## amorphous In-Ga-Zn oxide (In:Ga:Zn = 5:1:6), In atom (neighbours O at 2.07, 2.09, 2.11, 2.12 and 2.19 Å; nearest metal Zn at 3.06 Å), defect-free, quenched sample 3
HSE06 ΔSCF on r2SCAN geometries results
remark: not checked against measurements; a learned potential made the glass
core-electron binding energy shift ΔCEBE of In 3d from the In mean in the defect-free film: -0.38 eV

## decomposition of adsorbed C$_2$H$_5$ to adsorbed CH$_3$ and adsorbed CH$_2$ on Al/Sc-terminated Al$_3$Sc(111)
rev-vdW-DF2 results
stretched C–C distance of the dissociating bond in the transition state: 2.18 angstrom
rigid-slab imaginary frequency at the first-order saddle point, given as a positive number: 571 1/cm
q$_{Bader}$(ads) at the TS: -1.28 e
ZPE difference between transition state and initial state: -0.11 eV

## aqueous [Ni(C4H3O6)(H2O)3]⁻, octahedral, triplet, ligand bound by 1 alcohol O and 2 carboxyl O, protonated at alcohol O; ligand, in any protonation state: L-tartrate
B3LYP-D4/C-PCM with 12 explicit outer waters results
mean bond length from Ni to the ligand's alcohol O: 2.033 Å
average Ni–O(carboxyl) bond length: 2.090 angstrom
average Ni–O$_w$ bond distance: 2.115 angstrom
H-bond count with outer waters (solute as donor): 6
number of H-bonds accepted from outer-shell waters: 8

## amorphous In-Ga-O with In:Ga = 3:1, Ga atom (bonded to 4 O; 3.57 Å from the defect) at an O vacancy (charge +2; the missing O was bonded to 2 In and 1 Ga; nearest metals In at 2.4 Å, In at 2.5 Å, Ga at 3.0 Å, In at 3.2 Å and Ga at 3.4 Å)
DFT-r2SCAN results
remark: such values missed their lab check; a learned potential made the glass
⁷¹Ga quadrupole coupling C_Q (eQV_zz/h): 14.2 MHz
η (EFG): 0.31

## Al$_2$O$_3$/SiO$_2$ gate stack on Si(001), Si atom (bonded to 3 Si at 2.37 to 2.38 Å; 0.0 Å from the defect's centre; 0.3 Å into the Si from the Si/SiO2 interface at the channel's lower face) at a Si dangling bond (backed by three Si) (charge -1; 0.3 Å into the Si from the Si/SiO2 interface at the channel's lower face) in a stack
HSE06 ΔSCF results
remark: atoms' shifts narrowly missed their lab check; one small model of the interface; the frozen core made Si's shifts 12% too large in test molecules
Si 2p binding energy minus its mean over interior atoms of the silicon without the defect: -1.53 eV

## amorphous Ga-Zn-O with Ga:Zn = 1:1, Ga atom (neighbours O at 1.87, 1.91, 1.92, 2.01 and 2.06 Å; nearest metal Ga at 3.11 Å; 3.82 Å from the defect) at interstitial H (charge 0; as H on metal; nearest metals Zn at 1.8 Å, Ga at 2.6 Å, Ga at 2.7 Å, Ga at 2.8 Å and Ga at 2.9 Å)
LAK on r2SCAN geometries results
remark: a learned potential made the glass; the isotropic part lacks core polarization; this form is never the stable one in HSE06
⁶⁹Ga isotropic HFC constant: -18.2 MHz
⁶⁹Ga principal hyperfine coupling (smallest in magnitude): -17.2 MHz
⁶⁹Ga HFC tensor principal value of intermediate magnitude: -18.7 MHz
⁶⁹Ga HFC tensor principal value of greatest magnitude: -18.7 MHz

## a-Si$_3$N$_4$ slab terminated by NH$_2$ (4.3 nm⁻²) and NH (4.3 nm⁻²), reaction N-H* + MoF6 → N-MoF5* + HF, slab cell with a surface area of 1.16 nm²
rev-vdW-DF2//r2SCAN+rVV10 results
remark: r2SCAN+rVV10 missed its lab check on barriers; a lower path may exist; its edge-sharing tetrahedra may be unusually reactive; one patch of a glass that a learned potential made; the slab has a lower form
surface reaction barrier starting from the adsorbed state: 0.58 eV
TS energy relative to separated reactants: -0.38 eV

## gas-phase ligand exchange Al(N(CH3)2)3 + BH3 → AlH(N(CH3)2)2 + BH2N(CH3)2
r2SCAN-D4//ωB97X-D3(BJ) results
remark: not checked against measurements
heat of reaction ΔH at 298 K: -93.5 kJ mol⁻¹

## surface reaction CCO_ads → CO_ads + C$_{ads}$ over Co(0001)
rev-vdW-DF2 results
remark: not checked against measurements
reaction energy for separately adsorbed reactants and products: -0.18 eV

## zinc-blende-type Ga$_{0.75}$Sc$_{0.25}$N alloyed with Al at a cation fraction of 50%, fully relaxed Al$_{24}$Sc$_{12}$Ga$_{12}$N$_{48}$ supercell, one special quasi-random structure
r2SCAN+rVV10 results
remark: not checked against measurements
E − E$_{wz}$: 76.2 meV per formula unit

## an isolated pair of neutral Cr and Te atoms, lowest electronic state found, positive if the Te end is positive
scalar-relativistic r2SCAN results
dipole moment at R = 1.3 Å: 0.01 D
dipole moment at R = 1.4 Å: -0.66 D
dipole moment at R = 1.5 Å: -1.12 D
dipole moment at R = 1.6 Å: -2.20 D
dipole moment at R = 1.8 Å: -3.00 D
dipole moment at R = 2 Å: -3.66 D

## amorphous HfO$_2$ film surface with an areal OH density of 6.7/nm², reaction Hf(NMe2)4 → HfC8H24N4(H)* (in which the surface's O-H bond parts, with what it took from the surface in brackets; Hf(NMe2)4 = tetrakis(dimethylamido)hafnium) at a full inhibitor layer of pyrrole (bound by pyrrole + OH* → C4H4N* + H2O; 3.3 per nm²), A = 1.19 nm², P = 10 Pa
transition-state theory on ωB97M-V//r2SCAN+rVV10 results
remark: not checked against measurements; from a constrained structure, not a true saddle; one patch of a glass that a learned potential made; the product can fall back, so it assumes a further step that takes 1 s; the top may be a constrained point on the way into the layer; with estimated vibrations
log10 of net reaction events per site per second at 150 °C, disregarding competing reactions: -0.2
log10 of net reaction events per site per second at 250 °C, disregarding competing reactions: -2.9
log10 of net reaction events per site per second at 350 °C, disregarding competing reactions: -5.8

## reaction Mo(N(CH3)2)4(g) + 2 SiH3CH3(g) → MoSi2(s) + 2 HN(CH3)2(g) + 2 CH3NCH2(g) + 2 H2(g) + 2 CH4(g)
optB88-vdW//rev-vdW-DF2 results
remark: this method missed its lab check, putting depositions too far uphill
ΔE$_{elec}$ of reaction: -0.84 eV
reaction free energy at 200 °C with each gas at 1 bar: -4.03 eV
reaction free energy at 300 °C with each gas at 1 bar: -4.67 eV
reaction free energy at 400 °C with each gas at 1 bar: -5.30 eV

## Ga$_2$O$_3$ (amorphous), O atom (bonded to 3 Ga; 3.12 Å from the defect) at an O vacancy holding one H (charge -1; as H on metal; the missing O was bonded to 4 Ga; nearest metals Ga at 1.9 Å, Ga at 2.1 Å, Ga at 2.2 Å, Ga at 2.3 Å and Ga at 3.2 Å)
LAK on r2SCAN geometries results
remark: such values missed their lab check; a learned potential made the glass; metals trap two of the electrons, and in HSE06 such forms are almost never as stable as charge +1
¹⁷O C_Q: 5.14 MHz

## quartz (SiO$_2$) [No. 154], H$_{\mathrm{i}}$–C$_{\mathrm{Si}}$ pair, charge -1, atom: C with 1 H at 1.09 Å and 3 O at 1.40 to 1.41 Å, part of the defect
PBEsol ΔSCF on r2SCAN geometries results
remark: such values missed their lab check
ΔE$_B$(C 1s) relative to C_Si (q = 0): -3.81 eV

## VN [No. 187], neutral point defect Va$_{\mathrm{N}}$, referenced to elemental N
RPBE on rescaled r2SCAN geometries results
remark: not checked against measurements
formation energy E$_f$: 2.95 eV